With RPBE, we obtain for a Ta_{i}⁰ center in ordered Ta0.5Nb0.5P (Cm) (24-atom supercell, elemental reference states) (remark: doubtful: it includes the strain energy of another functional's geometry) a ΔEf of 6.95 eV.

With PBE0@PBE, we obtain for a freestanding sheet of Al5GaSe6 (remark: doubtful) an E_vac − E_VBM of 6.59 eV.